Simulation summary

elpasolite K2NaScF6 [Fm-3m] | r2SCAN | B0 48 GPa
Sc2InCl3F4 [Immm] | r2SCAN+rVV10 | B0 32 GPa
Si4BiAs5 [P-3m1] | r2SCAN+rVV10 | B0 34 GPa
CuAuIn2Te4 [P-42m] | r2SCAN+rVV10 | B0 31 GPa
MgCoNi2B2 [P6222], NM calculation | r2SCAN | B0 212 GPa
AgIn3Bi [P4/nmm] | r2SCAN | B0 37 GPa
Rh8Zn5Te5 [I4/m] | r2SCAN | B0 117 GPa
WAlB [Cmcm] | PBE | B0 229 GPa
V3SiB4 [R-3m] | r2SCAN | B0 227 GPa
EuTa2O6 [P4/mmm] | r2SCAN | B0 219 GPa
CaZnSn [P63mc] | r2SCAN | B0 52 GPa
Zr2Nb4Al4C9 [R-3m] | r2SCAN | B0 238 GPa